BiAs2SbSe2Te4 (Pm, no. 6); rev-vdW-DF2; V/N 29.0 Å³/atom
RbKNaP (P63mc, no. 186); PET-OMat-S (machine-learned potential); V/N 33.6 Å³/atom